Calculated properties

Formula; System; Theory; Remark; Transition-state energy (relative to the separated reactants) [eV]; Activation barrier (from the adsorbed state) [eV]
methylated amorphous SiO2 as a model for SiOCH, with 2.8 Si–CH3 nm⁻² and 1.4 OH nm⁻²; "reaction [C2H3O2]* + Ru(cymene)(chd) → [C2H3O2]Ru(cymene)* + chd (Ru(cymene)(chd) = (1,3-cyclohexadiene)(p-cymene)ruthenium) at a full inhibitor layer of acetic acid (bound by AcOH + OH* → C2H3O2* + H2O; 0.7 per nm²), simulation cell cross-section 1.45 nm²"; r²SCAN+rVV10; "not checked against measurements; from a constrained structure, not a true saddle; one patch of a glass that a learned potential made; the constraint may raise the top; the slab may have a lower form; the true top may be higher"; 2.51; 3.27